orthorhombic Hf₂Cu₂SnSiAsP [I2₁2₁2₁, #24]; SevenNet-0 (machine-learned potential); volume 17 Å³ per atom